Simulation summary

Crystal, Space group, Case, Functional, Electron affinity [eV]
rhombohedral cesium dibromoiodide(11-20), R-3m, film thickness 9.6 Å, PBEsol, 4.0